DFT results

With r2SCAN, we obtain for ZnLiRbSe2 (space group I-4m2) an electron mass (in the ab plane) of 0.22 m_e and an electron mass (along c) of 0.26 m_e.
Calculations on MnMg2CaH8 (space group P-3m1) with HSE06 yield a sizes of the largest moments within atomic spheres (Mn) of 0.75 μB.